First-principles data

single B_Al defect 5.4 Å beneath the Al-terminated Al₃Ti(110) surface / rev-vdW-DF2 (remark: this method missed its lab check on pure metals) / substitution energy E_sub with BH₃ gas minus 3/2 H₂ as the B reservoir and solid Al as the Al reservoir 0.88 eV